{"compound": "cobalt telluride CoTe", "space_group": "P4/nmm", "system": "Cl-on-Te substitution (Cl_Te), substituted fraction x = 1/16", "method": "r²SCAN+rVV10", "unit-cell parameter a [angstrom]": 3.696, "unit-cell parameter c [angstrom]": 6.023, "average nearest-neighbor distance at the 4-coordinate dopant site [angstrom]": 2.250, "relative variation of the volume per atom [%]": -1.113}
{"compound": "D019 WIr3", "system": "Mg-on-Ir substitution (Mg_Ir), substituted fraction x = 1/18", "method": "r2SCAN meta-GGA", "unit-cell parameter a [angstrom]": 5.517, "unit-cell parameter c [angstrom]": 4.407, "average nearest-neighbor distance at the 12-coordinate dopant site [angstrom]": 2.753, "relative variation of the volume per atom [%]": 0.447}
{"compound": "SiC", "space_group": "P3m1", "method": "r2SCAN meta-GGA", "unit-cell parameter a [angstrom]": 3.078, "unit-cell parameter c [angstrom]": 12.59}
{"compound": "In5GaSb6", "space_group": "Pmm2", "system": "Sn substituting for Sb (site 3 of 4), 1 in 12", "method": "r2SCAN meta-GGA", "unit-cell parameter a [angstrom]": 4.580, "b-axis length [angstrom]": 13.67, "unit-cell parameter c [angstrom]": 6.526, "average nearest-neighbor distance at the 4-coordinate dopant site [angstrom]": 2.782, "relative variation of the volume per atom [%]": -0.128}
{"compound": "In4Al4P3As5", "space_group": "Cm", "system": "Cd-on-In substitution (Cd_In) (site 2 of 4), substituted fraction x = 1/8", "method": "r2SCAN meta-GGA", "unit-cell parameter a [angstrom]": 13.59, "b-axis length [angstrom]": 4.061, "unit-cell parameter c [angstrom]": 14.37, "average nearest-neighbor distance at the 4-coordinate dopant site [angstrom]": 2.615, "relative variation of the volume per atom [%]": -0.189}
{"compound": "cobalt tungsten silicide Co2WSi3", "space_group": "P-4m2", "method": "r2SCAN meta-GGA", "unit-cell parameter a [angstrom]": 3.846, "unit-cell parameter c [angstrom]": 5.432}
{"compound": "barium scandium lead oxide Ba3ScPb2O9", "space_group": "P-3m1", "system": "Sb-on-Pb substitution (Sb_Pb), substituted fraction x = 1/4", "method": "r2SCAN meta-GGA", "unit-cell parameter a [angstrom]": 5.946, "unit-cell parameter c [angstrom]": 7.312, "average nearest-neighbor distance at the 6-coordinate dopant site [angstrom]": 1.999, "relative variation of the volume per atom [%]": -2.475}
{"compound": "barium rhodium germanide BaRh3Ge2", "space_group": "P6/mmm", "system": "Sr-on-Ba substitution (Sr_Ba), substituted fraction x = 1/6", "method": "r2SCAN meta-GGA", "unit-cell parameter a [angstrom]": 5.852, "unit-cell parameter c [angstrom]": 3.678, "average nearest-neighbor distance at the 20-coordinate dopant site [angstrom]": 3.435, "relative variation of the volume per atom [%]": -0.615}
{"compound": "titanium platinum oxide Ti3PtO", "space_group": "I4/mcm", "system": "Zr-on-Ti substitution (Zr_Ti) (15-fold site), 4.17% Zr-doped", "method": "r2SCAN meta-GGA", "unit-cell parameter a [angstrom]": 5.710, "unit-cell parameter c [angstrom]": 8.412, "average nearest-neighbor distance at the 2-coordinate dopant site [angstrom]": 2.141, "relative variation of the volume per atom [%]": 1.167}
{"compound": "scandium aluminum nitride Sc6Al2N", "space_group": "Fm-3m", "method": "r2SCAN meta-GGA", "unit-cell parameter a [angstrom]": 8.867}
{"compound": "holmium thallium selenide HoTlSe2", "space_group": "R-3m", "method": "DFT (PBEsol)", "unit-cell parameter a [angstrom]": 4.120, "unit-cell parameter c [angstrom]": 22.45, "crystallographic density Dx [g cm⁻³]": 7.956, "mean nearest-neighbor separation [angstrom]": 2.940, "minimum interatomic distance [angstrom]": 2.844, "lab value": "a = 4.17, c = 23.16 Å (α-NaFeO2 type); HoTlSe2 (monoclinic): density = 7.4 g/cm³ (X-ray)"}
{"compound": "In3BiTe4", "space_group": "Pmmn", "method": "DFT (PBEsol)", "unit-cell parameter a [angstrom]": 6.252, "b-axis length [angstrom]": 12.49, "unit-cell parameter c [angstrom]": 6.252}
{"compound": "Ba4Bi2S", "space_group": "C2/m", "method": "r2SCAN meta-GGA", "unit-cell parameter a [angstrom]": 14.11, "b-axis length [angstrom]": 4.864, "unit-cell parameter c [angstrom]": 9.390}
{"compound": "lead zirconium oxide PbZrO3", "space_group": "Imma", "system": "Y-on-Zr substitution (Y_Zr), substituted fraction x = 1/6", "method": "r2SCAN meta-GGA", "unit-cell parameter a [angstrom]": 5.889, "b-axis length [angstrom]": 8.236, "unit-cell parameter c [angstrom]": 5.913, "average nearest-neighbor distance at the 6-coordinate dopant site [angstrom]": 2.235, "relative variation of the volume per atom [%]": 1.325}
{"compound": "GeBiTe3", "space_group": "P-1", "method": "r2SCAN meta-GGA", "unit-cell parameter a [angstrom]": 4.273, "b-axis length [angstrom]": 6.189, "unit-cell parameter c [angstrom]": 12.26}
{"compound": "Hf4CuP", "space_group": "P4/mcc", "system": "Pd substituting for Cu, 1 in 4", "method": "r2SCAN meta-GGA", "unit-cell parameter a [angstrom]": 6.444, "unit-cell parameter c [angstrom]": 5.262, "average nearest-neighbor distance at the 10-coordinate dopant site [angstrom]": 2.772, "relative variation of the volume per atom [%]": 0.808}
{"compound": "Ba-Pd-Cu compound BaPd2Cu3", "space_group": "P6/mmm", "system": "Au-on-Pd substitution (Au_Pd), substituted fraction x = 1/12", "method": "r2SCAN meta-GGA", "unit-cell parameter a [angstrom]": 5.427, "unit-cell parameter c [angstrom]": 4.179, "average nearest-neighbor distance at the 6-coordinate dopant site [angstrom]": 2.630, "relative variation of the volume per atom [%]": 0.608}
{"compound": "Ta-Ru compound Ta5Ru", "space_group": "P4/mmm", "system": "Ag-on-Ru substitution (Ag_Ru), substituted fraction x = 1/4", "method": "r2SCAN meta-GGA", "unit-cell parameter a [angstrom]": 3.251, "unit-cell parameter c [angstrom]": 9.854, "average nearest-neighbor distance at the 8-coordinate dopant site [angstrom]": 2.828, "relative variation of the volume per atom [%]": 1.089}
{"compound": "Zr5Ge3N", "space_group": "P6_3/mcm", "system": "Hf-on-Zr substitution (Hf_Zr) (8-fold site), 10% Hf-doped", "method": "r2SCAN meta-GGA", "unit-cell parameter a [angstrom]": 7.984, "unit-cell parameter c [angstrom]": 5.652, "average nearest-neighbor distance at the 8-coordinate dopant site [angstrom]": 2.805, "relative variation of the volume per atom [%]": -0.429}
{"compound": "Mg-Au-In compound Mg7Au2In", "space_group": "I4/mmm", "method": "r2SCAN meta-GGA", "unit-cell parameter a [angstrom]": 4.564, "unit-cell parameter c [angstrom]": 20.86}
{"compound": "Ca-Pt-Sn compound Ca2Pt2Sn", "space_group": "C2/m", "method": "r2SCAN meta-GGA", "unit-cell parameter a [angstrom]": 9.909, "b-axis length [angstrom]": 5.745, "unit-cell parameter c [angstrom]": 4.438}
{"compound": "strontium magnesium gold germanide SrMgAu2Ge2", "space_group": "C2/m", "system": "Cu-on-Au substitution (Cu_Au), substituted fraction x = 1/8", "method": "r2SCAN meta-GGA", "unit-cell parameter a [angstrom]": 7.620, "b-axis length [angstrom]": 4.395, "unit-cell parameter c [angstrom]": 7.529, "average nearest-neighbor distance at the 7-coordinate dopant site [angstrom]": 2.679, "relative variation of the volume per atom [%]": -0.814}
{"compound": "sodium magnesium aluminum sulfide NaMg2AlS4", "space_group": "I-42m", "method": "HSE06 hybrid DFT", "unit-cell parameter a [angstrom]": 5.963, "unit-cell parameter c [angstrom]": 10.24}
{"compound": "niobium tin sulfide NbSn2S6", "space_group": "P-31m", "method": "r²SCAN+D3(BJ)", "unit-cell parameter a [angstrom]": 6.337, "unit-cell parameter c [angstrom]": 5.832, "crystallographic density Dx [g cm⁻³]": 4.279, "mean nearest-neighbor separation [angstrom]": 2.505, "mean interlayer d-spacing [angstrom]": 5.832}
{"compound": "zirconium sulfide Zr5S8", "space_group": "R-3m", "system": "Te-on-S substitution (Te_S) (4-fold site), substituted fraction x = 1/32", "method": "r2SCAN meta-GGA", "remark": "doubtful: the cells may differ in a second way, such as a distortion that only some of them made, so their differences needn't come from the stated change", "unit-cell parameter a [angstrom]": 7.330, "unit-cell parameter c [angstrom]": 18.17, "relative variation of the volume per atom [%]": 2.080}
{"compound": "Hf-Nb-Fe compound HfNb2Fe9", "space_group": "R-3m", "system": "Zr-on-Nb substitution (Zr_Nb), substituted fraction x = 1/6", "method": "DFT (PBEsol)", "unit-cell parameter a [angstrom]": 4.732, "unit-cell parameter c [angstrom]": 23.07, "average nearest-neighbor distance at the 16-coordinate dopant site [angstrom]": 2.856, "relative variation of the volume per atom [%]": 0.951}
{"compound": "Ba-Sc-Bi compound Ba3Sc2Bi4", "space_group": "C2/m", "method": "r2SCAN meta-GGA", "unit-cell parameter a [angstrom]": 15.81, "b-axis length [angstrom]": 4.958, "unit-cell parameter c [angstrom]": 10.81}
{"compound": "Nb2PN", "space_group": "P6_3/mmc", "system": "Se-on-P substitution (Se_P), 12.5% Se-doped", "method": "DFT (PBEsol)", "unit-cell parameter a [angstrom]": 3.260, "unit-cell parameter c [angstrom]": 11.49, "average nearest-neighbor distance at the 6-coordinate dopant site [angstrom]": 2.671, "relative variation of the volume per atom [%]": 1.126}
{"compound": "Mo4BSi", "space_group": "P4/mcc", "method": "r2SCAN meta-GGA", "unit-cell parameter a [angstrom]": 5.727, "unit-cell parameter c [angstrom]": 4.853, "crystallographic density Dx [g cm⁻³]": 8.822, "mean nearest-neighbor separation [angstrom]": 2.381, "minimum interatomic distance [angstrom]": 2.372}
{"compound": "CrB-type ZrAl", "system": "Ta-on-Zr substitution (Ta_Zr), substituted fraction x = 1/12", "method": "r2SCAN meta-GGA", "unit-cell parameter a [angstrom]": 3.338, "b-axis length [angstrom]": 10.85, "unit-cell parameter c [angstrom]": 4.264, "average nearest-neighbor distance at the 13-coordinate dopant site [angstrom]": 3.086, "relative variation of the volume per atom [%]": -1.684}
{"compound": "lanthanum rhodium antimonide La6RhSb2", "space_group": "P31m", "system": "Bi-on-Sb substitution (Bi_Sb), substituted fraction x = 1/6", "method": "DFT (PBEsol)", "unit-cell parameter a [angstrom]": 8.646, "unit-cell parameter c [angstrom]": 4.111, "average nearest-neighbor distance at the 9-coordinate dopant site [angstrom]": 3.362, "relative variation of the volume per atom [%]": 0.583}
{"compound": "TaTi2WMo2", "space_group": "P4/mmm", "method": "r2SCAN meta-GGA", "unit-cell parameter a [angstrom]": 3.190, "unit-cell parameter c [angstrom]": 9.480, "crystallographic density Dx [g cm⁻³]": 11.23, "mean nearest-neighbor separation [angstrom]": 2.749, "W–neighbour distance averaged over the 8 closest atoms [angstrom]": 2.748, "Ti–neighbour distance averaged over the 8 closest atoms [angstrom]": 2.747}